Simulation summary

| Crystal | System | Functional | Result |
|---|---|---|---|
| the first transition state in the aqueous cleavage of the Ta-O bond of TaO(OH)2-OTaO(OH)2 (a cluster model of Ta2O5) by H3PO4 | 6 further explicit waters, etchant at 1 mol/L, a path on which the metal first binds the new group; at this point: Ta-O forms | ωB97M-V/SMD//B3LYP-D4 | Ta-O Wiberg bond order (bond to the leaving group) 0.92; intrinsic atomic orbital charge on the central Ta 2.01 e; intrinsic atomic orbital charge on the leaving O -0.79 e; Ta-O Wiberg bond order (forming bond) 0.11 |
| the second transition state in the aqueous cleavage of the Ta-O bond of TaO(OH)2-OTaO(OH)2 (a cluster model of Ta2O5) by HF2⁻ | no further explicit waters, etchant at 1 mol/L, a path on which the metal first binds the new group; at this point: Ta-F forms and H transfer | ωB97M-V/SMD//B3LYP-D4 | Ta-O Wiberg bond order (bond to the leaving group) 0.61; intrinsic atomic orbital charge on the central Ta 1.95 e; intrinsic atomic orbital charge on the leaving O -0.83 e; Ta-F Wiberg bond order (forming bond) 0.04 |
| the fourth transition state in the aqueous cleavage of the Ta-O bond of TaO(OH)2-OTaO(OH)2 (a cluster model of Ta2O5) by oxalic acid | 3 further explicit waters, etchant at 1 mol/L, a path on which the metal first binds the new group; at this point: Ta-O breaks | ωB97M-V/SMD//B3LYP-D4 | Ta-O Wiberg bond order (bond to the leaving group) 0.04; intrinsic atomic orbital charge on the central Ta 1.96 e; intrinsic atomic orbital charge on the leaving O -0.78 e |